Calculated properties

Formula, Case, Method, Remark, "E_coads of both molecules prior to reaction, negative for binding [eV]", "Final-state energy with the by-product desorbed, referenced to the isolated reactants [eV]", "ΔE_rxn (separated reactants → separated products, best site found) [eV]", E(adsorbed products before desorption) − E(separated reactants) [eV], ΔE_des of both gas products [eV]
α-cristobalite SiO2(101) surface with 4.9 single silanol groups/nm², "reaction O-H* + Si2Cl6 + H2O → O-Si(SiCl3)Cl2* + HCl + H2O (first ligand exchange; SiCl3 = trichlorosilyl), 1.63 nm² surface cell", HSE06-D3(BJ)//r2SCAN+rVV10, not checked against measurements, -1.46, -0.66, -0.76, -1.61, 0.95